DFT results

Calculations on a PtIrZr4(101) slab [P4/mcc, #124] (6.3 Å film) with SG4 yield a workfunction of 3.66 eV. Calculations on an AuNiPt4(101) slab [P4/mmm, #123] (10.7 Å film) with HSEsol yield a workfunction of 5.15 eV. Calculations on a CuCo3(110) slab [P4/mmm, #123] (5.2 Å film) with DFT-HSE06 (remark: doubtful: the cells may be in different spin or electronic states, so their differences needn't come from the stated change) yield a workfunction of 4.25 eV. Calculations on the (110) surface of YGe3 [Cmcm] (7.8 Å film) with HISS yield a workfunction of 3.23 eV.